Simulation summary

Within optB88-vdW//r2SCAN+rVV10, (cyclopentadienyl)tris(dimethylamido)hafnium adsorbed on a full inhibitor layer of (dimethylamino)trimethylsilane (bound by SiMe3(NMe2) + H* → SiC3H9* + C2H7N; 2.5 per nm²), less one molecule per cell, on non-crystalline HfO₂ with 6.7 surface OH groups per square nanometer (supercell area of 1.19 nm²) (remark: not checked against measurements; one patch of a glass that a learned potential made) is found to have an energy of molecular adsorption, with negative values meaning bound of -1.40 eV.
Within ωB97M-V//ωB97X-D3(BJ), the dissociative (e,2e) reaction of gas-phase WCl₂(NH₂) leading to neutral WCl(NH₂) and the Cl⁺ ion (remark: not checked against measurements; a ground state's spin is unsure) is found to have a 0 K thermochemical threshold energy of 17.63 eV.
[NiCl(H₂O)₅]⁺ in aqueous solution (octahedral triplet, two unpaired electrons) was studied in B3LYP-D4/C-PCM with no outer waters, where its highest vibrational wavenumber in the harmonic approximation equals 3824 cm^-1.
a freestanding (112)-oriented tetragonal Hf₀.₅Zr₀.₅O₂ (P42/nmc) thin film with a thickness of 8 cation layers (indices based on a 3.6 × 3.6 × 5.2 Å unit cell, alternating Hf/Zr layers, 1 NH substituted for O per 37 Å² on each side) was studied in HSE06 on r2SCAN+rVV10 geometries (remark: this method missed its lab check; it may have no barrier to the lower form; sensitive to the arrangement of H; only metastable; the k-mesh can miss a band edge), where its ionisation energy I from bulk E_v at the face with higher E_vac equals 7.90 eV and its ionisation energy I from bulk E_v at the face with lower E_vac equals 7.16 eV.
Within r2SCAN with HSE06 band edges, potassium on the zinc site in wurtzite zinc(II) oxide (P6₃mc) (optimal growth conditions for doping, K at -1.68 eV and Zn at -2.18 eV on a chemical-potential scale where the pure elements are 0) (remark: not converged with the cell's size; not checked against measurements) is found to have a formation energy in the +1 charge state with the Fermi level at the valence band maximum of 3.66 eV, a formation energy in the -1 charge state with the Fermi level at the valence band maximum of 3.28 eV and an energy of defect formation with the Fermi level at the gap centre of 2.01 eV.
Within r2SCAN+rVV10//rev-vdW-DF2, the (001) surface of WSi2 (I4/mmm) (outer planes as cut: Si/Si/W/Si at depths of 0.0/1.3/2.6/3.9 Å, axes: 3.2 × 3.2 × 7.9 Å) (remark: not checked against measurements) is found to have a surface energy σ (at mid-range chemical potentials) of 3.4 J/m2.
Within LC-ωPBE-D3(BJ)/SMD//B3LYP-D4 with no outer waters and a literature proton hydration energy, the aqueous equilibrium [Ce(C3H3O4)(H2O)7]²⁺ + H2O ⇌ [Ce(C3H2O4)(H2O)8]⁺ + H⁺ (ligand, in any protonation state: malonate) (remark: the same calculation in ωB97M-V/SMD missed its lab check; the method's mean absolute error on like measurements is 4.1 log units) is found to have a −log K_a at 25 °C of 5.9.
Within HSE06, polar o-Hf₀.₅Zr₀.₅O₂ with 3.12% of the cations replaced by Ti (no applied stress, one SQS realization with cell contents Zr₁₆Hf₁₅TiO₆₄) (remark: not checked against measurements) is found to have an average high-frequency dielectric constant ε_∞ of 4.60.
wurtzite Al₀.₇₅Sc₀.₂₅N alloyed with Mg and Zr at 2.08% and 2.08% of the cation sites, respectively (no applied stress, one SQS realization with cell contents Al₃₄Sc₁₂ZrMgN₄₈) was studied in HSE06 (remark: this method missed its lab check), where its calculated energy band gap (counting any defect levels) equals 4.8 eV.
Within RPBE//rev-vdW-DF2, O-precovered Mo(110) (10.7 O per nm²) with adsorbed CCHCHCHC (A = 1.12 nm²) (remark: the same calculation in rev-vdW-DF2 missed its lab check on clean surfaces; the layer rearranges into a higher form than its reference, and a lower one may exist; the layer has a lower arrangement that the search missed) is found to have a formation energy referenced to gas-phase CH₄ and H₂ of 6.82 eV and a ΔE_ads relative to the clean surface (positive = weaker adsorption) of 1.54 eV.
Substitutional La on the B site (La_B) in cubic BAs (charge state 0, optimized geometry with off-center La) was studied in r2SCAN (remark: rough, as an atom is too loosely held to be harmonic; its structure depends on the supercell's size), where its La–As stretching force constant for the 3 nearest As atoms among the neighbors of La and of its initial site equals 13.4 eV/Å², its La–B stretching force constant for the 3 nearest B atoms among the neighbors of La and of its initial site equals 2.7 eV/Å² and its k_stretch(La–As) for the 4th closest As to La among those adjacent to it or to its initial site equals 5.6 eV/Å².
the first intermediate in the aqueous cleavage of the Si-N bond of Si(OH)3-NH2 (a cluster model of silicon nitride) by F⁻ (3 further explicit waters, etchant at 1 mol/L, associative path; at this point: adduct) was studied in ωB97M-V/SMD//B3LYP-D4, where its WBI(Si–N_leaving) equals 0.73, its intrinsic atomic orbital (IAO) charge on the Si center equals 1.86 e, its q_IAO(leaving N) equals -1.02 e and its bond order (Wiberg) of the new Si–F linkage equals 0.45.